| Crystal | Space group | Case | Theory | Remark | Result |
|---|---|---|---|---|---|
| amorphous TiO2 film surface with an areal OH density of 4.1/nm² | - | reaction O-H* + MoO2Cl2 → O-MoO2Cl* + HCl at a full inhibitor layer of 3-hexyne (bound by hexyne + H* → C6H11*; 2.7 per nm²), cell footprint 1.46 nm², gas pressure set to 10 Pa | transition-state theory on rev-vdW-DF2//r2SCAN+rVV10 | not checked against measurements; an unconfirmed saddle; one patch of a glass that a learned potential made; the separated products may be too high; with estimated vibrations | log10 of the net turnover frequency in s⁻¹ at 250 °C, neglecting competing reactions 1.6; log10 of the net turnover frequency in s⁻¹ at 400 °C, neglecting competing reactions 1.5; log10 of the net turnover frequency in s⁻¹ at 550 °C, neglecting competing reactions 1.4 |
| bare Si(100), with buckled dimers (p(2×2)) | - | reaction SiMe3(NMe2) → SiMe3* + NMe2* (dissociative adsorption), 1.18 nm² cell | RPBE//r2SCAN+rVV10 | r2SCAN+rVV10 missed its lab check on barriers | activation energy from the adsorbed state 0.63 eV; E_TS relative to separated reactants 0.44 eV; E_a,rev 1.66 eV |
| the reaction Al(Me-amd)(CH3)2* → Al(Me-amd)(CH3)* + CH3* on Ru(10-11) | - | Me-amd: N,N'-dimethylacetamidinate | optB88-vdW//rev-vdW-DF2 | the same calculation in rev-vdW-DF2 missed its lab check; the saddle is mainly another motion than the bond's breaking | activation barrier relative to the adsorbed reactant 0.03 eV; E_a,app (from the gas-phase reactant) -2.90 eV |
| inward diffusion of O at the Al-terminated Al3Ti(110) surface | - | the most weakly bound atom of an adsorbed layer of 10.0 O atoms/nm² (7 per cell), with the others left on the surface, from its most stable site up to 2.15 Å deep to that 2.15 to 5 Å deep | RPBE on rescaled rev-vdW-DF2 geometries | not checked against measurements; the layer reconstructs the surface, and other reconstructions may be lower; metastable, as a structure with another adatom moved lies lower | overall energy barrier without zero-point correction 1.41 eV |
| monoclinic ZrO2 | P21/c | oxygen monovacancy (V_O), four-coordinate oxygen site, q = +2, defect density 1 × 10²⁰ cm⁻³, RTA at 300 K without phonon-carrier scattering | PBEsol (partly with r2SCAN force constants) + T-matrix and Boltzmann transport | the same calculation in r2SCAN missed its lab check on dopants that give free carriers; the defect's scattering is probably a little low; the host's anharmonic force constants fit less well than usual; a lower structure may have been missed; this charge state may not be the stable one | frequency below which phonons contribute 50% of κ_L 2.6 THz; phonon mean free path at 50% cumulative thermal conductivity 25 nm |
| Ge | Fd-3m | perfect 0° (screw) dislocation, Burgers vector 1/2⟨110⟩, line along ⟨110⟩, core structure: shuffle set, in the middle of a six-membered ring, dipole array with cores 19 Å apart | HSE06 on r2SCAN geometries | the same calculation in r2SCAN missed its lab check; the cell has little or no gap, so it may not be converged; the lowest core is split in two, so its energy depends on the cell | E_core − E_core(lowest structure in r2SCAN) 0.219 eV/Å |
| Ni on S's site in free-standing monolayer 2H-MoS2 | - | - | HSE | - | stable charge state at midgap Fermi level 0.00 e; upper end of the range of stable charges 1 e; minimum stable defect charge q_min -1 e |
| gas-phase reaction of RhCl(CO)2 with NH3 giving the oxidative-addition product RhH(NH2)Cl(CO)2 | - | - | CCSD(T)//ωB97X-D3(BJ) | the same calculation in ωB97M-V missed its lab check on activation energies; its basis overbinds saddles with such heavy atoms, so the barrier is probably too low | 298 K activation enthalpy for the singlet channel measured from the separated-reactant asymptote 46.4 kJ/mol |
| gaseous RuCpEt(CO)⁺ | - | doublet, cation of: carbonyl(cyclopentadienyl)(ethyl)ruthenium | ωB97X-D3(BJ) | - | zero-point energy 4.361 eV |
| Sr–Ta pair (neutral atoms, isolated) | - | most stable electronic state found | scalar-relativistic r2SCAN | - | HOMO level at 0.8 Å separation -4.58 eV; HOMO level at 0.9 Å separation -4.42 eV; HOMO level at 1 Å separation -4.80 eV; HOMO level at 1.1 Å separation -4.08 eV; HOMO level at 1.2 Å separation -4.35 eV; HOMO level at 1.3 Å separation -3.61 eV |
| O(2×1)/Mo(110) with threefold-hollow adsorption at θ_O = 0.5 | - | surface Mo atom (bonded to 2 O and 10 Mo, and to C of the adsorbate; 1.2 Å below the adsorbate-free surface's top heavy atom; one of 2 alike) beside reacted Mo(CO)6 (split into C5MoO5 (on Mo and O) and CO (on Mo)), adsorbate coverage of 0.89 per nm² | r2SCAN+rVV10 | other products may be lower | shortest Mo-O bond distance 2.01 Å; length of the longest molybdenum–oxygen bond 2.07 Å; smallest bonded Mo–Mo distance 2.61 Å; maximum bond distance r_max(Mo–Mo) 3.23 Å; length of the Mo-C bond to the adsorbed species 2.50 Å |
| the gas-phase reaction AlF3(NH3) → AlF3 + NH3 | - | - | a collision-limit estimate on ωB97M-V//PBE0-D3(BJ) | not checked against measurements | maximum possible log10 k∞ at 200 °C, k∞ in s⁻¹ -1.0; maximum possible log10 k∞ at 300 °C, k∞ in s⁻¹ 2.1; maximum possible log10 k∞ at 400 °C, k∞ in s⁻¹ 4.3 |
| amorphous InGaZnO4 of low density (4.75 g/cm³) | - | O atom (bonded to 3 Ga at 1.85 to 1.97 Å), defect-free, quenched sample 8 | r2SCAN with semicore states | such values missed their lab check; a learned potential made the glass | C_Q(¹⁷O) 3.76 MHz |
| second intermediate in the aqueous cleavage of the Ge-H bond of Ge(SiH3)2(OH)-H (a cluster model of SiGe) by OH⁻ | - | 3 further explicit waters, etchant at 1 mol/L, associative path; at this point: with the bond broken and a new group on the center | ωB97M-V/SMD//B3LYP-D4 | - | IAO charge on the central Ge atom 0.82 e; leaving H atom charge (IAO) -0.61 e |
| unimolecular decomposition of the free TeCl(NH2) cation to Cl + Te(NH2)⁺ | - | - | ωB97M-V//ωB97X-D3(BJ) | not checked against measurements; a ground state's spin is unsure | 0 K dissociation energy 2.55 eV |
| AlN(0001), with NH2 on three in four of the top Al atoms and NH3 on the rest, carrying the product of N-H* + RuO4 → N-RuO3(OH)* | - | reaction RuO3(OH)* + H2 → (RuO3(OH)·H2)* (with its H-H bond parted), cell footprint 1.00 nm², gas pressure set to 10 Pa | transition-state theory on optB88-vdW//r2SCAN+rVV10 | not checked against measurements; a higher saddle may lie on the way; the polar slab has an unscreened field; the reference surface relaxed to a lower form; the surface rearranged as it relaxed | log10 of the reaction probability at 250 °C -8.2 |
| wurtzite AlN alloyed with Zn and Ti at 25% and 25% of the cation sites, respectively | - | zero stress, one Al24Zn12Ti12N48 special quasirandom structure (SQS) | GGA-PBEsol | the same calculation in r2SCAN+rVV10 missed its lab check | squared thickness-mode coupling factor k_t² 8.1 % |
| am-SiO2 with a surface OH concentration of 4.1 per nm² | - | O atom (in a molecule with no bond to the surface; bonded to H and C; donating an H bond to O) of intact adsorbed EtCOOH, adsorbate coverage of 0.69 per nm² | r2SCAN+rVV10 | one small patch, and a learned potential made the glass; the surface is metastable, as it has a lower form | O–H bond length 0.98 Å; O–C bond length 1.33 Å; H-to-acceptor separation in the H bond donated to oxygen 1.85 Å; height above the topmost non-hydrogen atom of the adsorbate-free surface -0.8 Å |
| aqueous oxidation of the Si-H bond of Si(OSiH3)3-H (a cluster model of silicon's native oxide) by peracetic acid | - | stepwise oxidation mechanism, 3 additional explicit waters, etchant concentration 1 mol/L | ωB97M-V/C-PCM//B3LYP-D4 | this method missed its lab check; the change with temperature is unreliable | log10 k (Eyring, per bond, k in s⁻¹, 80 °C, 1 M etchant) -7.0 |
| the gas-phase reaction SiH3OCH(CH3)2 → SiHOCH(CH3)2 + H2 | - | - | ωB97M(2)//PBE0-D3(BJ) | the same calculation in ωB97M-V missed its lab check on main-group barriers | enthalpy of activation at 298 K for a single step 271.8 kJ/mol |
| interstitial H near the interface of SiO2 on 4H-SiC(1-100) | - | 2.3 Å into the amorphous SiO2 from interface 1, bonded to 1 O at charge +1, bonded to 1 O at charge -1, Fermi level at the VBM of 4H-SiC, against H2 molecules | r²SCAN | one site in one model; probably a metastable form; the H stays a proton, with its electrons on the stack's own atoms; not checked against measurements | formation energy, charge state 0 0.36 eV; formation energy, charge state -1 1.50 eV |
| N-Si2 dangling bond near the polar Al0.25Ga0.75N/Si3N4 interfaces | - | 3.3 Å into the amorphous Si3N4 from interface 2, the N face, (000-1), of Al0.25Ga0.75N against Si3N4, total charge 0, reaction: N• + H2 → N-H + H | r²SCAN | one path at one site in one model; the released atom ends up bonded, not free; not checked against measurements | final-state energy, E_FS, with the bare neutral dangling bond and H2 in the gas phase as the energy zero -0.77 eV; total-energy change from separated reactants to separated products 0.41 eV |
| amorphous In-Ga-Zn oxide (In:Ga:Zn = 2:1:1) | - | O atom (bonded to 3 In; 3.12 Å from the defect) at an O vacancy holding two H (charge +2; as one H on metal and a hydroxyl; the missing O was bonded to 4 In; nearest metals In at 2.0 Å, In at 2.3 Å, In at 2.4 Å, In at 2.7 Å and In at 3.6 Å) | LAK on r2SCAN geometries | such values missed their lab check; a learned potential made the glass | C_Q(¹⁷O) 4.42 MHz |
| Ag | Fm-3m | migration of a substitutional Al impurity atom into a neighboring V_Ag, 2.9 Å hop along (0, 0.5, 0.5) in fractional coordinates | RPBE + a wind-force scattering model | the same calculation in r2SCAN missed its lab check | K (= Z*_w·ρ, j ∥ jump direction, negative along the electron flow) -303 μΩ·cm |